First-principles data

MgBePo2 (P-4m2) by HSE06 → volume 31 Å³ per atom
TaW2 (C2/m) by PET-MAD-S 1.6 (machine-learned potential) → volume 17 Å³ per atom
RuIrO4 (I4_1md) by SevenNet-0 (machine-learned potential) → volume 11 Å³ per atom
Hf3Zr3GaSb2 (P-62m) by PET-OMat-S (machine-learned potential) → volume 22 Å³ per atom
SrPb2F6 (Immm) by LDA → volume 16 Å³ per atom
Mg2AgGaSe4 (I-42m) by SOGGA → volume 25 Å³ per atom
BeMg3S4 (I-42m) by PET-OMat-S+D3(BJ) (machine-learned potential) → volume 20 Å³ per atom
Mg6SeS2Te3 (P31m) by r2SCAN-L → volume 28 Å³ per atom